| crystal | symmetry | case | theory | remark | result |
|---|---|---|---|---|---|
| orthorhombic Sb2S3 | - | chromium replacing antimony, multiplicity 4, Wyckoff letter c, fractional position 0.35, 0.25, 0.97 | r2SCAN+rVV10 with HSE06 band edges | - | E_ZPL (hole capture, initial charge -1) 1.36 eV; dFC (hole capture, initial charge state -1) 0.53 eV; avg. phonon energy (h⁺ capture at q = -1) 28 meV; lower bound on the HR factor for hole capture at charge -1 19.2; classical NMP hole-capture barrier (initial charge state -1) 0.32 eV; peak emission energy Eem for hole capture at charge -1 (if radiative) 0.83 eV |
| Zr3Mn2In | P4/mmm | - | r2SCAN with spin–orbit coupling | - | orbital magnetic moment of manganese with spins along c -0.004 μB; Mn orbital magnetic moment (spin quantization axis along a) 0.001 μB |
| LiZn(CO3)(OH) | Pmn21 | at 300 K | DFT-r2SCAN | - | median vg (heat carriers, highest-κ direction) 2.5 km s⁻¹ |
| LaIrIn2Bi | P4/mmm | 193Ir Mössbauer spectroscopy | r2SCAN+rVV10 | - | quadrupole splitting (QS) at the Ir site 9.39 mm/s; Vzz(Ir) 60.9 ×10²¹ V/m²; ηQ(Ir) 0.00 |
| CsPbBr3 | P4/mbm | - | HSE06 with spin–orbit coupling | - | thermopower S (undoped, T = 600 K) 1 μV K⁻¹ |
| Ca2As2Te | I4/mmm | - | r2SCAN+rVV10 | - | visible light transmittance of a 10 nm film 63 % |
| AgZnPS4 | I-4 | - | DFT-r2SCAN | - | rms vibrational amplitude of silver along a single axis at T = 298 K 0.155 Å; rms vibrational amplitude of zinc along a single axis at T = 298 K 0.118 Å; rms vibrational amplitude of phosphorus along a single axis at T = 298 K 0.096 Å; rms vibrational amplitude of sulfur along a single axis at T = 298 K 0.118 Å |
| AsP5 | Cm | O on P's site, site 2a at 0.26 0 0.14 | DFT-HSE06 | further charges may be stable | (0/−1) thermodynamic transition level above the valence band edge 0.12 eV; (0/−1) thermodynamic transition level below the conduction band edge 0.65 eV |
| Sc8IrZn2 | C2/m | - | DFT-r2SCAN | - | Vzz(Ir) -19.6 ×10²¹ V/m²; ηQ(Ir) 0.26; magnitude of the Ir quadrupole coupling constant 386 MHz; frequency of the uppermost Ir NQR line 195 MHz |
| antiperovskite Mn3CuN | - | - | DFT-r2SCAN | - | logarithmic derivative of the magnetic moment with respect to volume 0.47 |
| ZnBeSe2 | Cm | - | DFT-r2SCAN | - | rms vibrational amplitude of zinc along a single axis at T = 298 K 0.102 Å; rms vibrational amplitude of beryllium along a single axis at T = 298 K 0.099 Å; rms vibrational amplitude of selenium along a single axis at T = 298 K 0.085 Å |
| FrCuMnF6 | P-1 | - | r2SCAN+U | - | opposite-spin valence band edge below the VBM 0.16 eV; fully spin-polarised energy range at the bottom of the conduction band 0.08 eV |
| Au2Zn3 | Fdd2 | 197Au Mössbauer spectroscopy | DFT-r2SCAN | - | quadrupole splitting (QS) at the Au site -0.84 mm/s; Vzz(Au) -7.89 ×10²¹ V/m²; ηQ(Au) 0.15 |
| Y3C2 | P-3m1 | - | r2SCAN+rVV10 | - | (ρλ)_max (worst transport axis) 302 ×10⁻¹⁶ Ω m² |
| V2Pt9Au | P4/mmm | - | DFT-r2SCAN | - | Vzz(Au) 6.19 ×10²¹ V/m²; ηQ(Au) 0.00 |
| RbCuBr2F | P21/m | - | r2SCAN+rVV10 shifted to the HSE06 gap | - | E_onset (direct absorption, α = 10/μm) 2.59 eV |